{"formula": "the gas-phase reaction GeH3(vinyl) → GeH2 + C2H4", "xc": "CCSD(T)//PBE0-D3(BJ)", "remark": "not checked against measurements", "reaction enthalpy at 298 K [kJ/mol]": 137.2}
{"formula": "the gas-phase reaction Hf(nBu)Cl3 → HfHCl3 + C4H8", "case": "C4H8: 1-butene", "xc": "CCSD(T)//PBE0-D3(BJ)", "remark": "not checked against measurements", "reaction enthalpy at 298 K [kJ/mol]": 129.1}
{"formula": "the gas-phase silylation VOCl3 + SiH4 → VO(SiH3)Cl2 + HCl", "xc": "CCSD(T)//ωB97X-D3(BJ)", "remark": "not checked against measurements; a species has a lower, rearranged form", "reaction enthalpy at 298 K [kJ/mol]": 93.4}
{"formula": "the gas-phase reaction GaBr3 + H2O → GaBr2(OH) + HBr", "xc": "ωB97M(2)//PBE0-D3(BJ)", "remark": "not checked against measurements", "reaction enthalpy at 298 K [kJ/mol]": 60.6}